DFT results

According to DFT (r2SCAN), the rubidium nickel uranium sulfide Rb2Ni2US4 (C2/m) has an E_form of -1.26 eV/atom.
According to DFT (r2SCAN), Y4GaCSb (Cmcm) has an E_form of -0.81 eV/atom.
According to r²SCAN+U, the potassium mercury uranium bromide KHgUBr6 (P-31c) has an E_form of -1.35 eV/atom.
According to r²SCAN+U+rVV10, the rubidium cadmium iron chloride Rb2CdFeCl6 (C2/m) has an E_form of -1.71 eV/atom.
At the DFT (r2SCAN) level, the niobium iron phosphide NbFe6P4 (P-6m2) shows an E_form of -0.40 eV/atom.
At the DFT (r2SCAN) level, intermetallic TiIr3Ga2 (Cmmm) shows an E_form of -0.65 eV/atom.
According to DFT (r2SCAN), the magnesium rhodium iridium oxide Mg2RhIrO8 (Cmmm) has an E_form of -1.39 eV/atom.
At the DFT (r2SCAN) level, the zirconium aluminum nitride Zr6AlN (R-3) shows an E_form of -0.59 eV/atom.
At the DFT (r2SCAN) level, intermetallic MgNi14Cu (Amm2) shows an E_form of 0.03 eV/atom.
According to DFT (r2SCAN), Ca2PdGa5 (Cmcm) has an E_form of -0.56 eV/atom.
According to r²SCAN+rVV10, C6H6BFO2 (P21/c) has an E_form of -0.60 eV/atom.
According to DFT (r2SCAN), Ce3Sb2N2 (C2/m) has an E_form of -1.44 eV/atom.
At the r²SCAN+rVV10 level, the potassium sodium tin phosphide K3Na2SnP3 (Cmce) shows an E_form of -0.55 eV/atom.
According to r²SCAN+rVV10, Dy(OH)2Cl (P21/m) has an E_form of -2.38 eV/atom.
According to DFT (r2SCAN), Y4Au3Si (Pmm2) has an E_form of -0.91 eV/atom.
According to DFT (r2SCAN), Nb10Ge6S (P-31m) has an E_form of -0.62 eV/atom.
At the DFT (r2SCAN) level, Sr2Rh2Sn (Fdd2) shows an E_form of -0.54 eV/atom.
According to DFT (r2SCAN), Ca3Ni7Cu2 (R-3m) has an E_form of -0.12 eV/atom.
At the DFT (r2SCAN) level, Y2PdAuGa4 (Amm2) shows an E_form of -0.80 eV/atom.
At the DFT (r2SCAN) level, ScMgCuAg (F-43m) shows an E_form of -0.21 eV/atom.
At the r²SCAN+rVV10 level, the promethium plutonium bromide PmPuBr5 (P21/m) shows an E_form of -2.02 eV/atom.
According to DFT (r2SCAN), intermetallic La2Au6Al3 (R-3c) has an E_form of -0.79 eV/atom.
According to DFT (r2SCAN), intermetallic Sc3Zn3In2 (Cmcm) has an E_form of -0.38 eV/atom.
At the DFT (r2SCAN) level, Hf2TiNiPd3As4 (Pm) shows an E_form of -0.81 eV/atom.